DFT results

the study of doping limits (r2SCAN, against HSE06's band edges) predicts that Be₂Si₂SbP₃ (C2) has a n-type doping limit below the conduction-band bottom of 0.14 eV and a p-type doping limit above the valence-band top of -0.10 eV.
the study of doping limits (r2SCAN, against HSE06's band edges) predicts that chalcopyrite MgSnP₂ has a n-type doping limit below the conduction-band bottom of 0.18 eV, a p-type doping limit above the valence-band top of 0.65 eV and a lower doping limit of 0.18 eV.
the study of doping limits (r2SCAN+rVV10, against HSE06's band edges) gives CaSb₄Te₇ (P3̄m1) a n-type doping limit below the conduction-band bottom of 0.563 eV and a p-type doping limit above the valence-band top of 0.20 eV.
the study of doping limits (r2SCAN, against HSE06's band edges) gives K₂NaGaP₂ (Ibam) a n-type doping limit below the conduction-band bottom of 0.27 eV and a p-type doping limit above the valence-band top of 0.09 eV.
the study of doping limits (r2SCAN, against HSE06's band edges) predicts that Ca₂ZrTiGe₂O₁₀ (P1̄) has a n-type doping limit below the conduction-band bottom of 0.68 eV and a p-type doping limit above the valence-band top of 1.67 eV.
the study of doping limits (r2SCAN+rVV10, against HSE06's band edges) gives Ag₂HgSnSe₂S₂ (C2) a n-type doping limit below the conduction-band bottom of -0.05 eV and a p-type doping limit above the valence-band top of 0.29 eV.
the study of doping limits (r2SCAN+rVV10, against HSE06's band edges) predicts that LiNbN2 (Pnma) has a n-type doping limit below the conduction-band bottom of -0.41 eV and a p-type doping limit above the valence-band top of 1.29 eV.
the study of doping limits (r2SCAN, against HSE06's band edges) predicts that ScInN₂ (Pna2₁) has a n-type doping limit below the conduction-band bottom of -0.78 eV and a p-type doping limit above the valence-band top of 0.70 eV.
the study of doping limits (r2SCAN, against HSE06's band edges) predicts that Th₃N₄ (thorium(IV) nitride) (R3̄m) has a n-type doping limit below the conduction-band bottom of -0.13 eV and a p-type doping limit above the valence-band top of 0.75 eV.
the study of doping limits (r2SCAN, against HSE06's band edges) gives calcium ferrite-type strontium indate a n-type doping limit below the conduction-band bottom of -0.51 eV and a p-type doping limit above the valence-band top of 0.86 eV.
the study of doping limits (r2SCAN, against HSE06's band edges) predicts that Ag2Zn(CO3)2 (R-3) has a n-type doping limit below the conduction-band bottom of 1.19 eV and a p-type doping limit above the valence-band top of 0.49 eV.
the study of doping limits (r2SCAN+rVV10, against HSE06's band edges) gives Cu₃VTe₂Se₂ (Cmm2) a n-type doping limit below the conduction-band bottom of -0.01 eV and a p-type doping limit above the valence-band top of -0.30 eV.
the study of doping limits (r2SCAN, against HSE06's band edges) gives Sr₃Ga₂O₆ (I4/mmm) a n-type doping limit below the conduction-band bottom of -0.07 eV and a p-type doping limit above the valence-band top of 0.83 eV.
the study of doping limits (r2SCAN, against HSE06's band edges) predicts that GaSiO₃ (P3̄1m) has a n-type doping limit below the conduction-band bottom of 2.44 eV and a p-type doping limit above the valence-band top of 1.16 eV.
the study of doping limits (r2SCAN+rVV10, against HSE06's band edges) predicts that Mg₂CdTe₃ (Cc) has a n-type doping limit below the conduction-band bottom of 0.20 eV, a p-type doping limit above the valence-band top of 0.19 eV and a lower doping limit of 0.19 eV.
the study of doping limits (r2SCAN, against HSE06's band edges) gives Er₂GeO₅ (C2/c) a n-type doping limit below the conduction-band bottom of 0.87 eV and a p-type doping limit above the valence-band top of 1.12 eV.
the study of doping limits (r2SCAN+rVV10, against HSE06's band edges) gives KInBr₃ (P3̄) a n-type doping limit below the conduction-band bottom of 0.66 eV.
the study of doping limits (r2SCAN+rVV10, against HSE06's band edges) predicts that Rb₂SnAs₂ (Ibam) has a n-type doping limit below the conduction-band bottom of -0.26 eV, a p-type doping limit above the valence-band top of -0.27 eV and a lower doping limit of -0.27 eV.
the study of doping limits (r2SCAN+rVV10, against HSE06's band edges) predicts that CaCN2 (R-3m) has a n-type doping limit below the conduction-band bottom of -0.01 eV and a p-type doping limit above the valence-band top of 0.82 eV.
the study of doping limits (r2SCAN+rVV10, against HSE06's band edges) predicts that full-Heusler Sr₂AuBi has a n-type doping limit below the conduction-band bottom of -0.31 eV, a p-type doping limit above the valence-band top of -0.06 eV and a higher doping limit of -0.06 eV.
the study of doping limits (r2SCAN, against HSE06's band edges) gives AgCdGaSe₃ (Cm) a n-type doping limit below the conduction-band bottom of -0.12 eV and a p-type doping limit above the valence-band top of 0.05 eV.
the study of doping limits (r2SCAN+rVV10, against HSE06's band edges) gives Sb₄Te₃Se₃ (Cm) a n-type doping limit below the conduction-band bottom of 0.09 eV and a p-type doping limit above the valence-band top of -0.47 eV.
the study of doping limits (r2SCAN, against HSE06's band edges) predicts that Ba₂YBiO₆ (C2/m) has a n-type doping limit below the conduction-band bottom of 0.51 eV and a p-type doping limit above the valence-band top of 1.14 eV.
the study of doping limits (r2SCAN, against HSE06's band edges) gives Ca₂Zr₃O₈ (C2/m) a n-type doping limit below the conduction-band bottom of 0.02 eV and a p-type doping limit above the valence-band top of 1.82 eV.